When Y2O2Te [I4/mmm] is calculated with LDA, the volume is 17.9 Å3/atom.
We ran GGA-PBEsol on Ca$_3$SrCl$_4$Br$_4$ [Cm, monoclinic] and found that its static dielectric constant κ is 6.9.